DFT results

tetragonal lithium yttrium selenide (LiYSe2) (space group P4/mmm), using the LiYS2 cell parameters | DFT (PBEsol) | calculated bandgap energy 0.0 eV